| Compound | Symmetry | Case | Method | Remark | ⁷³Ge NQCC (eQV_zz/h) [MHz] | Spin-up minus spin-down electron count in the atom's Voronoi cell [electrons] |
|---|---|---|---|---|---|---|
| rutile GeO2 | P42/mnm | Sb on Ge's site next to a vacancy of Ge, charge -2, spin 1/2, about C1 symmetry, nucleus: Ge with 6 O at 1.85 to 1.91 Å, 1.91 Å from the atom with the most spin | PBEsol on HSE06 geometries | - | 10.6 | -0.006 |
| monoclinic O2Zr | P21/c, no. 14 | Ge_Zr–Mg_Zr center, charge -1, spin 1/2, about C1 symmetry, nucleus: Ge with 6 O at 1.85 to 2.04 Å, part of the defect, 1.85 Å from the atom with the most spin | PBEsol on HSE06 geometries | this charge is never the stable one | 10.0 | -0.004 |